Simulation summary

AlH(CH3)F on Al/Ru-terminated RuAl(110) | rev-vdW-DF2 (remark: some starts fell apart, so it may be short-lived) | ΔZPE_ads 0.02 eV | adsorbate net charge from Bader charge analysis 0.09 e | adsorption-induced work function change at a coverage of one adsorbate per 1.01 nm² 0.02 eV | highest unscaled harmonic adsorbate frequency ω_max 3017 cm⁻¹
bare Al(111), ordered monolayer of the phosphonic acid C6H6F9O3P (R-PO(OH)2 → RPO3H* + ½ H2, R = 1H,1H,2H,2H-perfluorohexyl), 3.63 molecules per nm², 1 per cell | rev-vdW-DF2 (remark: this kind of calculation missed its lab check; such tilts were far too large) | θ_tilt of the chains (vs surface normal) 35 deg
V_O+NH near the interface of amorphous La2O3 on amorphous SiO2, 0.5 Å into the amorphous La2O3 from interface 1 | HISS (remark: one site in one model; a metastable level in HSE06; the passivant doesn't stay bonded at the defect; includes a wider rearrangement of the stack; an unsure charge correction; its depth differs with its charge; the same calculation in HSE06 missed its lab check) | E_t − E_v (+4/+3), a-La2O3 1.67 eV
TaN in Fm-3m, free-standing 0.78 nm thick (110) film, 5 atomic layers | DFT-r2SCAN (remark: this method missed its lab check on elements' work functions; magnetic here, unlike the bulk, perhaps spuriously) | WF 4.19 eV